Computed values

HSE06 predicts that Mg$_2$SbI (space group I$\bar{4}$2d) has a computed E$_g$ of 2.29 eV.
r2SCAN+rVV10 predicts that Ba$_2$HfTe$_2$Se$_2$ (space group I4/mmm) has a computed E$_g$ of 0.47 eV.
GW (G₀W₀@r2SCAN) gives LiTaOF$_4$ (space group P4/n) a computed E$_g$ of 8.12 eV.
HSE06 predicts that GeP$_2$S (space group Pmn2$_1$) has a computed E$_g$ of 1.00 eV.
HSE06 gives LiBeScN$_2$ (space group P3m1) a computed E$_g$ of 2.96 eV.
HSE06+D3 gives NH$_4$GaH$_3$Br (space group P6$_3$mc) a computed E$_g$ of 5.33 eV.
r2SCAN+rVV10 gives Ba$_2$W$_3$As$_3$ (space group P$\bar{6}$m2) a computed E$_g$ of 0.00 eV.
HSE06 gives Cd$_3$Ti$_4$S$_8$Cl$_6$ (space group C2/m) a computed E$_g$ of 1.36 eV.